{"formula": "TaAu2I2F5", "sg": "P-1", "xc": "r2SCAN+rVV10", "volume [Å³ per atom]": 23}
{"formula": "AuNaS", "sg": "Fddd", "xc": "DFT-r2SCAN", "net moment [μB per atom]": 0.0}